{"formula": "Zr3PtN", "sg": "Cmcm", "xc": "r2SCAN", "ΔH_f [eV/atom]": -1.37}
{"formula": "Sr3Au2SnPb3", "sg": "Cm, No. 8", "xc": "r2SCAN", "ΔH_f [eV/atom]": -0.63}
{"formula": "PrFe2Si2", "sg": "I4/mmm", "xc": "PET-OMat-S (machine-learned potential)", "ΔH_f [eV/atom]": -0.61}
{"formula": "Ge2Sb2Se5", "sg": "P-3m1, No. 164", "xc": "rev-vdW-DF2", "ΔH_f [eV/atom]": -0.26}